Relaxed structures from a DFT study of these cases:
- an O vacancy with added Cl near the interface of SiO2 on Si(001) (model 2)
- an O vacancy near the interface of SiO2 on Si(001) (model 2)

They can include metastable forms and reference structures, such as a clean host or a free molecule. Learned potentials proposed many of the starting structures, and made any amorphous part.

A periodic cell (ClH6O83Si167, charge -1), relaxed in r2SCAN:
257
Lattice="12.1738 0 0 0 12.1738 0 0.0833 -0.0539 29.9199" pbc="T T T"
H 12.108 8.178 0.056
Si 9.064 6.947 0.216
Si 7.018 10.742 0.542
Si 4.105 5.245 0.671
O 7.844 7.927 0.669
Si 0.935 0.399 0.797
O 8.601 5.567 0.924
H 3.522 1.231 1.113
Si 10.057 3.005 1.093
O 3.855 6.796 1.058
Si 11.157 7.753 1.099
O 2.041 11.416 1.141
Si 4.907 1.758 1.221
Si 0.019 4.096 1.223
Si 10.905 11.637 1.248
Si 7.308 8.838 1.947
O 2.983 9.1 1.884
Si 6.14 0.05 2.216
Si 8.73 4.588 2.235
Si 1.13 2.328 2.287
Si 4.733 3.756 2.374
Si 3.535 7.649 2.417
Si 9.916 1.143 2.477
Si 12.05 6.066 2.469
Si 10.988 9.656 2.469
Si 2.508 10.562 2.458
Si 6.735 4.273 3.54
Si 5.581 7.998 3.512
Si 7.924 0.659 3.639
Si 9.025 9.191 3.626
Si 4.345 11.496 3.621
Si 2.949 3.003 3.68
Si 1.792 6.678 3.707
Si 10.267 5.458 3.825
Si 0.631 10.223 3.833
Si 11.643 1.808 3.869
Si 6.126 6.126 4.905
Si 3.669 1.165 4.98
Si 7.302 2.477 4.997
Si 4.932 9.713 5.023
Si 8.484 10.994 5.028
Si 2.388 4.84 5.052
Si 9.633 7.35 5.051
Si 0.04 12.107 5.134
Si 10.967 3.652 5.158
Si 1.215 8.429 5.174
Si 4.286 5.479 6.315
Si 1.885 0.565 6.423
Si 5.476 1.832 6.358
Si 9.108 3.033 6.431
Si 7.852 6.705 6.415
Si 11.494 7.889 6.442
Si 3.097 9.091 6.411
Si 6.696 10.36 6.416
Si 10.329 11.543 6.415
Si 0.613 4.277 6.484
Si 6.083 0.015 7.748
Si 4.877 3.663 7.729
Si 9.731 1.197 7.777
Si 1.247 2.41 7.77
Si 8.499 4.872 7.775
Si 12.135 6.09 7.826
Si 3.676 7.269 7.757
Si 7.274 8.533 7.783
Si 10.93 9.729 7.793
Si 2.471 10.918 7.777
Si 7.907 0.586 9.125
Si 11.585 1.799 9.122
Si 3.058 3.046 9.127
Si 6.687 4.249 9.14
Si 1.826 6.715 9.132
Si 5.461 7.911 9.148
Si 9.102 9.125 9.143
Si 0.614 10.335 9.125
Si 4.277 11.565 9.126
Si 10.313 5.467 9.17
Si 12.193 -0.017 10.501
Si 3.659 1.202 10.492
Si 7.287 2.391 10.489
Si 10.939 3.609 10.486
Si 2.424 4.877 10.48
Si 6.106 6.096 10.498
Si 9.716 7.32 10.51
Si 1.218 8.533 10.519
Si 4.867 9.757 10.501
Si 8.518 10.957 10.504
Si 9.114 2.97 11.844
Si 0.58 4.274 11.834
Si 4.27 5.475 11.825
Si 1.852 0.58 11.879
Si 5.474 1.766 11.872
Si 7.906 6.737 11.888
Si 11.532 7.955 11.869
Si 3.04 9.182 11.874
Si 6.698 10.336 11.856
Si 10.371 11.535 11.851
Si 8.499 4.828 13.134
Si 9.732 1.149 13.234
Si 1.229 2.445 13.166
Si 4.873 3.625 13.171
Si 12.067 6.093 13.181
Si 3.683 7.325 13.152
Si 7.386 8.606 13.275
Si 10.954 9.753 13.307
Si 2.438 10.96 13.342
Si 6.054 12.104 13.27
Si 1.783 6.75 14.389
Si 11.597 1.836 14.524
Si 3.06 3.028 14.529
Si 6.703 4.213 14.512
Si 5.524 7.916 14.521
Si 7.902 0.477 14.607
Si 10.216 5.502 14.554
Si 0.609 10.345 14.739
Si 9.255 9.062 14.801
Si 4.287 11.477 14.753
Si 2.48 4.981 15.71
Si 7.41 2.407 15.848
Si 6.178 6.08 15.829
Si 10.932 3.664 15.859
Si 12.15 0.119 16.037
Si 3.68 1.256 15.972
Si 9.106 7.02 16.026
Si 1.249 8.372 15.983
Si 4.9 9.542 16.126
Si 8.538 10.933 16.154
Si 11.102 8.091 16.473
O 7.63 6.426 16.598
Si 0.661 4.348 17.038
Si 4.131 5.986 17.061
Si 5.583 1.97 17.203
Si 9.343 2.563 17.225
Si 10.11 0.212 17.297
Si 3.255 8.223 17.295
Si 1.841 0.761 17.365
Si 6.79 9.938 17.537
O 11.003 8.949 17.881
O 5.35 3.32 18.089
H 2.227 11.743 18.166
O 6.045 0.834 18.262
Cl 0.16 5.862 18.43
Si 1.535 2.816 18.534
O 9.108 3.336 18.682
Si 4.272 4.353 18.721
O 3.022 8.54 18.903
Si 6.074 11.591 19.025
O 2.936 3.485 19.072
O 8.941 7.839 19.244
Si 7.363 8.327 19.274
Si 10.261 8.782 19.298
O 6.394 7.013 19.451
Si 10.448 11.7 19.514
O 4.579 11.351 19.633
O 9.746 10.25 19.691
O 0.507 2.808 19.796
O 12.046 11.712 19.884
O 4.877 4.93 20.112
Si 8.913 3.238 20.286
O 7.118 11.732 20.269
O 11.347 8.389 20.401
Si 3.037 8.319 20.503
H 7.17 9.099 20.526
O 7.844 2.068 20.609
Si 5.473 6.345 20.62
O 9.679 0.324 20.701
O 2.347 0.051 20.784
O 10.347 2.968 20.987
O 8.281 4.544 21.017
O 4.252 7.349 20.963
O 1.64 7.721 21.044
Si 3.668 11.278 20.958
Si 8.112 0.542 21.068
Si 11.923 2.736 21.212
O 3.221 9.753 21.215
Si 0.772 12.121 21.177
Si 0.11 7.79 21.548
O 0.169 1.298 21.825
O 11.718 6.3 21.769
O 6.34 5.996 21.951
O 4.564 11.736 22.219
O 0.214 3.823 22.302
Si 7.361 4.795 22.336
O 0.695 10.979 22.289
H 7.913 0.355 22.509
O 6.592 3.426 22.782
Si 12.034 5.253 22.939
O 12.138 8.621 22.948
Si 12.202 10.15 23.476
O 8.249 5.226 23.63
O 1.149 5.8 23.73
Si 4.585 0.001 23.765
O 4.95 1.571 23.778
O 10.714 10.737 23.765
O 10.831 5.252 24.002
Si 6.109 2.634 24.11
O 3.12 11.867 24.391
Si 9.444 4.768 24.625
O 5.697 11.39 24.624
O 9.55 3.151 24.729
O 7.324 1.833 24.844
O 0.976 10.326 24.794
O 8.203 10.632 24.751
O 3.239 5.208 25.022
O 5.609 6.347 24.964
O 6.322 8.873 24.951
Si 9.728 11.077 25.003
O 5.485 3.73 25.113
O 9.666 0.517 25.231
Si 1.655 5.4 25.194
Si 6.725 10.389 25.339
Si 8.833 1.894 25.443
Si 2.36 10.899 25.434
Si 4.746 5.093 25.51
O 0.988 3.97 25.614
Si 6.061 7.595 25.884
O 3.323 9.667 25.859
O 9.242 5.434 26.095
O 1.285 6.616 26.205
O 10.304 10.147 26.196
O 2.904 2.404 26.597
O 7.408 7.237 26.702
O 0.444 1.549 26.81
Si 1.376 2.899 26.776
O 2.08 11.688 26.815
O 8.774 2.219 27.023
O 4.884 7.906 26.951
O 6.679 10.539 26.971
O 4.726 5.163 27.127
H 3.633 2.678 27.165
Si 8.296 6.015 27.274
Si 3.741 8.99 27.278
O 12.022 8.502 27.499
Si 0.885 0.207 27.644
Si 1.097 7.43 27.595
Si 11.109 9.862 27.558
O 7.307 4.815 27.757
O 11.96 11.214 27.84
O 2.435 8.293 27.929
O 5.432 2.922 28.083
O 1.133 3.689 28.149
Si 5.773 4.513 28.159
O 5.516 0.299 28.257
O 4.412 10.07 28.295
Si 5.836 10.87 28.348
O 9.264 0.142 28.497
Si 8.873 1.714 28.539
O 9.156 6.59 28.526
O 0.924 6.279 28.738
O 9.979 9.774 28.742
Si 5.862 1.677 29.045
O 1.289 0.702 29.138
O 7.456 1.832 29.301
Si 1.31 4.784 29.305
O 9.882 2.639 29.399
O 5.495 5.13 29.617
Si 9.38 11.08 29.581
O 2.886 4.715 29.744

A periodic cell (ClH6O83Si167, net moment 1 μB), relaxed in r2SCAN:
257
Lattice="12.1738 0 0 0 12.1738 0 0.0833 -0.0539 29.9199" pbc="T T T"
H 12.103 8.186 0.053
Si 9.048 6.956 0.211
Si 7.015 10.756 0.543
Si 4.082 5.248 0.678
O 7.834 7.947 0.658
Si 0.927 0.417 0.809
O 8.577 5.589 0.938
H 3.514 1.233 1.125
Si 10.037 3.015 1.079
O 3.836 6.801 1.06
Si 11.146 7.761 1.089
O 2.031 11.428 1.14
Si 4.899 1.763 1.221
Si 12.175 4.098 1.218
Si 10.898 11.652 1.247
Si 7.3 8.852 1.939
O 2.968 9.107 1.885
Si 6.134 0.06 2.216
Si 8.714 4.595 2.233
Si 1.117 2.34 2.295
Si 4.719 3.76 2.375
Si 3.52 7.656 2.415
Si 9.905 1.157 2.472
Si 12.036 6.072 2.459
Si 10.977 9.665 2.458
Si 2.497 10.572 2.453
Si 6.721 4.279 3.536
Si 5.57 8.008 3.502
Si 7.916 0.67 3.634
Si 9.016 9.198 3.617
Si 4.337 11.504 3.614
Si 2.938 3.008 3.681
Si 1.775 6.683 3.703
Si 10.256 5.464 3.818
Si 0.618 10.232 3.824
Si 11.629 1.818 3.869
Si 6.113 6.136 4.893
Si 3.66 1.168 4.977
Si 7.293 2.485 4.99
Si 2.373 4.845 5.048
Si 9.623 7.359 5.039
Si 4.921 9.721 5.013
Si 8.476 11.003 5.016
Si 0.03 12.114 5.128
Si 10.956 3.661 5.153
Si 1.202 8.439 5.165
Si 5.47 1.838 6.348
Si 4.274 5.49 6.302
Si 1.877 0.568 6.419
Si 9.097 3.043 6.423
Si 7.841 6.716 6.4
Si 11.482 7.899 6.43
Si 3.084 9.104 6.399
Si 6.686 10.37 6.4
Si 10.317 11.551 6.404
Si 0.599 4.277 6.483
Si 6.078 0.02 7.737
Si 4.865 3.672 7.709
Si 3.662 7.282 7.739
Si 9.721 1.205 7.764
Si 1.232 2.405 7.769
Si 8.487 4.885 7.758
Si 12.125 6.1 7.811
Si 7.267 8.544 7.764
Si 10.92 9.741 7.781
Si 2.467 10.926 7.778
Si 7.901 0.591 9.111
Si 11.567 1.79 9.122
Si 3.049 3.054 9.107
Si 6.674 4.259 9.114
Si 10.304 5.475 9.149
Si 1.815 6.729 9.113
Si 5.45 7.928 9.12
Si 9.092 9.136 9.128
Si 0.602 10.345 9.118
Si 4.277 11.583 9.123
Si 2.42 4.89 10.447
Si 3.646 1.223 10.485
Si 7.263 2.399 10.458
Si 10.929 3.617 10.462
Si 6.088 6.112 10.459
Si 9.713 7.331 10.486
Si 1.206 8.545 10.505
Si 4.869 9.764 10.487
Si 8.518 10.962 10.501
Si 12.178 12.146 10.518
Si 9.097 2.962 11.796
Si 0.583 4.281 11.791
Si 4.26 5.497 11.79
Si 7.898 6.734 11.839
Si 3.03 9.21 11.848
Si 1.837 0.607 11.875
Si 5.457 1.806 11.864
Si 11.526 7.949 11.86
Si 6.694 10.367 11.852
Si 10.355 11.515 11.893
Si 8.466 4.817 13.065
Si 3.676 7.354 13.103
Si 9.705 1.163 13.216
Si 1.217 2.483 13.152
Si 4.86 3.678 13.166
Si 12.083 6.083 13.15
Si 7.372 8.594 13.23
Si 10.979 9.724 13.345
Si 2.432 10.979 13.323
Si 6.017 12.136 13.25
Si 1.783 6.791 14.353
Si 11.569 1.859 14.484
Si 3.041 3.098 14.515
Si 6.708 4.259 14.501
Si 10.219 5.382 14.459
Si 5.503 7.97 14.473
Si 7.86 0.507 14.572
Si 4.248 11.539 14.744
Si 9.165 9.119 14.752
Si 0.616 10.405 14.755
Si 2.465 5.056 15.699
Si 7.358 2.423 15.817
Si 6.298 6.195 15.77
Si 10.899 3.616 15.884
Si 9.356 7.015 15.902
Si 1.353 8.47 15.912
Si 12.164 0.192 16
Si 3.634 1.33 15.957
Si 4.889 9.6 16.073
Si 8.504 10.975 16.126
O 7.794 6.632 16.418
Si 0.488 4.731 16.98
Si 4.2 6.086 16.987
Si 10.105 0.261 17.179
Si 5.536 2.007 17.187
Si 9.241 2.475 17.233
Si 1.749 1.08 17.339
Si 3.284 8.287 17.294
Si 11.072 6.46 17.543
Si 6.76 9.999 17.492
O 5.287 3.377 18.025
H 2.134 0.036 18.321
O 5.988 0.908 18.294
Si 1.407 3.205 18.504
O 11.549 7.705 18.485
Si 4.287 4.484 18.649
O 10.689 10.117 18.726
O 8.761 2.766 18.794
Cl 9.97 5.335 18.897
O 3.05 8.594 18.894
O 2.872 3.76 18.984
Si 6.004 11.62 18.97
O 9.023 8.185 19.299
Si 7.408 8.482 19.296
Si 10.691 11.643 19.271
O 6.494 7.119 19.426
Si 10.575 8.657 19.366
O 4.531 11.356 19.604
O 12.179 11.988 19.841
O 0.548 3.037 19.857
O 4.958 5.01 20.022
O 7.058 11.602 20.19
Si 8.848 2.859 20.412
Si 3.055 8.356 20.5
O 9.665 11.795 20.521
Si 5.55 6.411 20.565
H 7.125 9.205 20.553
O 11.213 8.754 20.838
O 2.43 0.093 20.883
O 10.375 2.663 20.873
O 4.285 7.375 20.914
O 8.23 4.222 21.04
O 1.606 7.819 20.987
Si 3.721 11.29 20.997
Si 8.213 0.042 21.117
O 8.028 1.645 21.087
Si 0.846 0.048 21.212
Si 11.93 2.778 21.228
O 3.261 9.767 21.246
Si 0.149 7.94 21.693
O 11.718 6.452 21.812
O 0.334 1.42 21.884
O 6.455 6.009 21.852
O 4.668 11.711 22.233
O 12.143 3.921 22.319
Si 7.332 4.716 22.305
O 0.633 11.031 22.254
H 8.088 11.713 22.481
O 6.41 3.467 22.767
Si 11.96 5.367 22.969
O 0.192 8.675 23.143
Si 12.232 10.245 23.526
O 8.233 5.133 23.59
O 1.136 5.801 23.725
Si 4.632 -0.011 23.782
O 4.946 1.562 23.817
O 10.703 10.733 23.763
Si 6.08 2.651 24.121
O 10.775 5.416 24.05
O 3.161 11.866 24.383
Si 9.426 4.785 24.631
O 9.633 3.177 24.745
O 5.736 11.397 24.665
O 7.373 1.894 24.758
O 8.221 10.603 24.808
O 0.949 10.54 24.853
O 3.224 5.188 25.012
O 5.59 6.332 24.967
O 6.311 8.866 24.962
Si 9.739 11.088 25.016
O 9.668 0.532 25.2
O 5.487 3.716 25.174
Si 1.641 5.397 25.19
Si 8.86 1.923 25.413
Si 6.738 10.368 25.376
Si 4.725 5.081 25.527
Si 2.381 10.979 25.478
O 0.945 3.979 25.605
Si 6.026 7.587 25.89
O 3.274 9.693 25.886
O 9.163 5.435 26.091
O 1.29 6.614 26.207
O 10.346 10.193 26.213
O 2.893 2.47 26.539
O 7.352 7.235 26.742
O 0.433 1.554 26.819
Si 1.356 2.912 26.761
O 4.831 7.904 26.93
O 2.156 11.778 26.863
O 8.752 2.22 26.998
O 6.675 10.513 27.007
O 4.697 5.175 27.143
H 3.599 2.629 27.175
Si 8.249 6.011 27.292
Si 3.709 8.994 27.291
O 12.013 8.495 27.496
Si 1.085 7.424 27.596
Si 11.137 9.875 27.572
Si 0.907 0.234 27.667
O 7.276 4.803 27.784
O 12.028 11.199 27.868
O 2.413 8.293 27.952
O 5.392 2.917 28.092
O 1.127 3.691 28.143
Si 5.739 4.508 28.169
O 5.489 0.289 28.26
O 4.399 10.056 28.316
Si 5.818 10.862 28.366
O 9.273 0.155 28.483
Si 8.859 1.723 28.516
O 9.134 6.584 28.527
O 0.901 6.274 28.739
O 9.997 9.792 28.748
Si 5.843 1.67 29.04
O 1.282 0.752 29.161
O 7.439 1.821 29.277
Si 1.292 4.782 29.301
O 9.854 2.655 29.386
O 5.471 5.124 29.63
Si 9.382 11.098 29.571
O 2.861 4.715 29.76

A periodic cell (ClH6O83Si167, charge +1), relaxed in r2SCAN:
257
Lattice="12.1738 0 0 0 12.1738 0 0.0833 -0.0539 29.9199" pbc="T T T"
H 12.113 8.194 0.054
Si 9.057 6.976 0.216
Si 7.014 10.762 0.544
Si 4.082 5.26 0.659
O 7.837 7.954 0.672
Si 0.925 0.421 0.797
O 8.589 5.596 0.923
H 3.514 1.248 1.112
Si 10.037 3.023 1.074
O 3.825 6.809 1.051
Si 11.152 7.778 1.091
O 2.032 11.44 1.141
Si 4.899 1.776 1.213
Si 12.17 4.117 1.221
Si 10.897 11.662 1.248
Si 7.297 8.865 1.943
O 2.964 9.12 1.884
Si 6.133 0.074 2.211
Si 8.713 4.609 2.223
Si 1.113 2.352 2.282
Si 4.717 3.777 2.361
Si 3.515 7.668 2.406
Si 9.902 1.169 2.468
Si 12.032 6.09 2.462
Si 10.977 9.679 2.461
Si 2.496 10.585 2.453
Si 6.715 4.301 3.525
Si 5.563 8.024 3.497
Si 7.912 0.691 3.629
Si 9.013 9.219 3.618
Si 4.334 11.523 3.608
Si 2.932 3.03 3.666
Si 1.77 6.703 3.701
Si 10.247 5.486 3.815
Si 0.615 10.253 3.824
Si 11.625 1.838 3.861
Si 6.105 6.155 4.888
Si 3.653 1.193 4.964
Si 7.286 2.51 4.981
Si 2.368 4.865 5.04
Si 9.614 7.38 5.038
Si 4.914 9.74 5.006
Si 8.47 11.026 5.012
Si 10.949 3.684 5.146
Si 0.022 12.138 5.121
Si 1.195 8.461 5.162
Si 5.46 1.866 6.337
Si 4.263 5.515 6.296
Si 1.867 0.602 6.406
Si 9.087 3.073 6.416
Si 7.829 6.741 6.397
Si 11.473 7.926 6.426
Si 3.074 9.133 6.391
Si 6.677 10.394 6.392
Si 10.309 11.581 6.399
Si 0.591 4.308 6.475
Si 6.065 0.048 7.723
Si 4.854 3.698 7.702
Si 3.647 7.312 7.728
Si 9.71 1.237 7.756
Si 1.224 2.439 7.759
Si 8.474 4.913 7.756
Si 12.115 6.129 7.808
Si 7.252 8.571 7.759
Si 10.908 9.77 7.775
Si 2.454 10.96 7.761
Si 7.884 0.627 9.096
Si 11.558 1.829 9.107
Si 3.038 3.086 9.103
Si 6.655 4.294 9.111
Si 10.29 5.511 9.146
Si 1.804 6.763 9.11
Si 5.426 7.967 9.111
Si 9.077 9.17 9.12
Si 0.593 10.38 9.103
Si 4.258 11.623 9.107
Si 7.244 2.43 10.45
Si 2.414 4.925 10.445
Si 6.056 6.151 10.448
Si 12.172 0.012 10.496
Si 3.637 1.257 10.482
Si 10.916 3.651 10.453
Si 9.695 7.368 10.484
Si 1.195 8.585 10.497
Si 4.834 9.809 10.471
Si 8.495 11 10.484
Si 9.078 3 11.78
Si 0.574 4.311 11.779
Si 4.242 5.537 11.806
Si 7.856 6.793 11.819
Si 6.649 10.435 11.823
Si 1.83 0.629 11.866
Si 5.442 1.851 11.87
Si 11.513 8.001 11.85
Si 3.011 9.248 11.854
Si 10.343 11.562 11.854
Si 8.416 4.864 13.022
Si 1.219 2.508 13.132
Si 12.09 6.13 13.126
Si 3.66 7.395 13.122
Si 9.691 1.194 13.19
Si 4.859 3.722 13.185
Si 7.303 8.666 13.188
Si 5.994 0.012 13.263
Si 10.957 9.791 13.319
Si 2.408 11.013 13.337
Si 11.566 1.887 14.442
Si 10.172 5.472 14.377
Si 1.774 6.829 14.379
Si 3.03 3.115 14.516
Si 6.712 4.307 14.527
Si 5.483 8.028 14.499
Si 7.859 0.554 14.566
Si 9.086 9.237 14.664
Si 0.587 10.434 14.761
Si 4.225 11.57 14.764
Si 2.525 5.071 15.721
Si 7.4 2.46 15.827
Si 10.864 3.686 15.753
Si 6.336 6.266 15.782
Si 9.348 7.175 15.767
Si 12.099 0.229 16.001
Si 3.643 1.374 15.98
Si 1.154 8.455 15.992
Si 4.833 9.634 16.122
Si 8.454 11.03 16.137
O 7.846 6.723 16.409
Si 0.349 5.066 16.633
Si 11.494 7.207 16.915
Si 4.218 6.129 17.018
Si 10.077 0.275 17.246
Si 5.579 2.029 17.189
Si 9.323 2.595 17.208
Si 1.74 1.015 17.335
Si 3.203 8.293 17.333
Si 6.717 10.045 17.546
O 5.431 3.453 17.967
O 5.933 0.941 18.337
H 2.102 12.122 18.304
O 11.368 7.389 18.548
Si 4.387 4.482 18.638
O 9.092 3.305 18.685
O 10.671 9.912 18.75
Cl 0.286 4.584 18.785
Si 1.647 2.835 18.916
O 3.041 3.606 18.948
O 3.019 8.521 18.953
Si 5.946 11.664 19.045
O 8.925 8.021 19.308
Si 7.351 8.474 19.318
Si 10.652 11.456 19.268
Si 10.484 8.443 19.399
O 6.387 7.151 19.457
O 4.456 11.378 19.634
O 12.124 11.844 19.858
O 4.993 4.962 20.048
Si 9.129 3.043 20.289
O 6.951 11.716 20.31
O 1.133 2.538 20.399
O 9.584 11.595 20.484
O 8.28 1.731 20.647
Si 5.541 6.371 20.622
Si 3.031 8.279 20.564
H 7.132 9.237 20.565
O 10.676 2.741 20.677
O 11.112 8.491 20.874
O 2.325 -0.027 20.968
Si 8.245 0.164 21.033
O 4.236 7.268 20.998
O 1.569 7.767 21.035
Si 3.672 11.236 21.045
O 8.507 4.293 21.111
O 3.297 9.69 21.284
Si 0.742 11.989 21.276
Si 12.065 2.527 21.463
Si 0.098 7.745 21.728
O 6.526 5.938 21.838
O 11.801 6.193 21.778
O 0.069 1.054 22.098
O 0.588 10.681 22.172
Si 7.465 4.691 22.314
O 4.628 11.696 22.251
H 8.152 -0.025 22.479
O 12.211 3.678 22.552
O 6.606 3.366 22.7
Si 12.023 5.206 23.033
O 12.235 8.446 23.201
Si 12.198 10.039 23.537
O 8.268 5.145 23.645
O 1.192 5.726 23.733
Si 4.622 -0.006 23.796
O 4.982 1.564 23.779
O 10.711 10.641 23.775
Si 6.159 2.616 24.075
O 10.824 5.356 24.082
O 3.144 11.877 24.392
O 9.643 3.143 24.744
Si 9.464 4.757 24.675
O 5.721 11.4 24.676
O 7.405 1.826 24.76
O 0.989 10.398 24.791
O 8.216 10.629 24.784
O 5.602 6.359 24.923
O 3.275 5.136 25.01
O 6.333 8.874 24.964
Si 9.749 11.051 25.017
O 5.579 3.741 25.069
O 9.724 0.499 25.197
Si 1.7 5.363 25.212
Si 8.893 1.877 25.418
Si 6.743 10.38 25.377
Si 4.791 5.075 25.482
Si 2.381 10.924 25.451
O 0.995 3.955 25.634
Si 6.051 7.586 25.878
O 3.321 9.673 25.863
O 9.223 5.406 26.133
O 1.34 6.6 26.199
O 10.322 10.145 26.222
O 2.903 2.401 26.627
O 7.382 7.203 26.709
O 0.437 1.532 26.811
Si 1.37 2.881 26.798
O 2.107 11.706 26.833
O 4.866 7.892 26.935
O 8.772 2.19 26.996
O 6.696 10.523 27.006
O 4.778 5.159 27.096
H 3.622 2.667 27.211
Si 8.285 6.007 27.305
Si 3.737 8.983 27.279
O 12.026 8.48 27.485
Si 1.107 7.418 27.585
Si 11.127 9.846 27.579
Si 0.893 0.202 27.655
O 7.328 4.796 27.818
O 2.432 8.291 27.934
O 11.995 11.187 27.864
O 5.425 2.921 28.084
O 1.102 3.668 28.168
Si 5.781 4.509 28.166
O 5.492 0.292 28.257
O 4.415 10.053 28.303
Si 5.828 10.866 28.362
O 9.281 0.138 28.484
Si 8.871 1.706 28.52
O 9.153 6.62 28.53
O 0.909 6.27 28.726
O 9.996 9.768 28.764
Si 5.855 1.67 29.035
O 1.284 0.723 29.143
O 7.451 1.807 29.279
Si 1.291 4.782 29.302
O 9.864 2.647 29.384
O 5.47 5.144 29.61
Si 9.385 11.085 29.577
O 2.867 4.715 29.739
